In₃Al₂P₃As₂ [Cm], (010) slab, d_slab = 8.2 Å
functional: DFT (PBEsol)
mean NN distance: 2.425 Å
film thickness (nucleus to nucleus): 6.920 Å
closest atom–atom distance: 2.332 Å

Ga₄AlAs₅ [R3m], neutral point defect v_As (site 2 of 5), relative to the pure elements, supercell of 30 atoms
functional: DFT (PBEsol)
E_f: 3.15 eV

Pb₃Cd₂Se₅ [C2/m], (010) slab, d_slab = 6.0 Å
functional: DFT-LDA
remark: doubtful: it includes the strain energy of another functional's geometry
surface energy γ: 0.32 J/m^2

InGa₃Al₂As₂Sb₄ [Cm]
functional: DFT (PBE)
crystal density: 4.860 g cm⁻³
mean NN distance: 2.594 Å
unit-cell edge length a: 16.10 Å
unit cell dimension b: 4.336 Å
c lattice constant: 10.32 Å
conventional unit cell angle β: 105.8 degrees